Ti4N5 (space group C2/m) by r²SCAN -> volume per atom 10.4 Å³ per atom